Computed values

1. rhombohedral Al4NiO8Zn in R3m: r2SCAN+U density-of-states mass of conduction electrons 18 m₀, effective density of states at the conduction band edge at 300 K 1.9e+21 cm^-3, gap to the next-higher conduction band in the same spin channel 0.04 eV, effective hole mass 2.2 m₀, m*_DOS,h 3.4 m₀, VB effective density of states at 300 K 1.6e+20 cm^-3
2. tetragonal Ba3In2O6 in I4/mmm: r2SCAN density-of-states mass of conduction electrons 0.41 m₀, effective density of states at the conduction band edge at 300 K 6.5e+18 cm^-3, ΔE to next CB 1.56 eV, effective hole mass 1.0 m₀, m*_DOS,h 2.3 m₀, VB effective density of states at 300 K 8.5e+19 cm^-3
3. takedaite (B2Ca3O6): r2SCAN density-of-states mass of conduction electrons 0.55 m₀, effective density of states at the conduction band edge at 300 K 1e+19 cm^-3, ΔE to next CB 0.87 eV, effective hole mass 1.8 m₀, m*_DOS,h 4.3 m₀, VB effective density of states at 300 K 2.3e+20 cm^-3
4. 12R-F6FeLiRb2: r2SCAN+U density-of-states mass of conduction electrons 18 m₀, effective density of states at the conduction band edge at 300 K 1.9e+21 cm^-3, gap to the next-higher conduction band in the same spin channel 0.02 eV, E_CBM(opposite spin) − E_CBM 0.40 eV, effective hole mass 29 m₀, m*_DOS,h 21 m₀
5. monoclinic Ca3Na2NpO6 in C2/m: r2SCAN density-of-states mass of conduction electrons 18 m₀, effective density of states at the conduction band edge at 300 K 1.9e+21 cm^-3, gap to the next-higher conduction band in the same spin channel 0.05 eV, effective hole mass 37 m₀, m*_DOS,h 21 m₀, VB effective density of states at 300 K 2.5e+21 cm^-3
6. half-Heusler CoSnTa: r2SCAN density-of-states mass of conduction electrons 2.7 m₀, effective density of states at the conduction band edge at 300 K 1.1e+20 cm^-3, ΔE to next CB 0.41 eV, effective hole mass 1.3 m₀, m*_DOS,h 5.6 m₀, VB effective density of states at 300 K 3.3e+20 cm^-3
7. rhombohedral CdFSTl in R-3m: r2SCAN+rVV10 density-of-states mass of conduction electrons 0.35 m₀, effective density of states at the conduction band edge at 300 K 5.2e+18 cm^-3, ΔE to next CB 0.13 eV, effective hole mass 1.3 m₀, m*_DOS,h 4.5 m₀, VB effective density of states at 300 K 2.4e+20 cm^-3
8. Ce3MgAlS7 in P63: r2SCAN density-of-states mass of conduction electrons 15 m₀, effective density of states at the conduction band edge at 300 K 1.5e+21 cm^-3, gap to the next-higher conduction band in the same spin channel 0.00 eV, E_CBM(opposite spin) − E_CBM 0.56 eV, m*_DOS,h 35 m₀, VB effective density of states at 300 K 5.3e+21 cm^-3
9. antifluorite Li2S: r2SCAN density-of-states mass of conduction electrons 0.86 m₀, effective density of states at the conduction band edge at 300 K 2e+19 cm^-3, ΔE to next CB 3.72 eV, effective hole mass 1.2 m₀, m*_DOS,h 3.8 m₀, VB effective density of states at 300 K 1.9e+20 cm^-3
10. monoclinic La2PuRb3Se6 in C2/m: r2SCAN+rVV10 density-of-states mass of conduction electrons 13 m₀, effective density of states at the conduction band edge at 300 K 1.2e+21 cm^-3, gap to the next-higher conduction band in the same spin channel 0.00 eV, E_CBM(opposite spin) − E_CBM 0.66 eV, m*_DOS,h 15 m₀, VB effective density of states at 300 K 1.5e+21 cm^-3
11. Bi4Ti3O12 in Cc: r2SCAN density-of-states mass of conduction electrons 1.8 m₀, effective density of states at the conduction band edge at 300 K 6e+19 cm^-3, ΔE to next CB 0.14 eV, effective hole mass 4.9 m₀, m*_DOS,h 6.1 m₀, VB effective density of states at 300 K 3.8e+20 cm^-3
12. C17H12O5 in P21: r2SCAN+rVV10 density-of-states mass of conduction electrons 11 m₀, effective density of states at the conduction band edge at 300 K 9e+20 cm^-3, ΔE to next CB 0.00 eV, effective hole mass 11 m₀, m*_DOS,h 10 m₀, VB effective density of states at 300 K 8.1e+20 cm^-3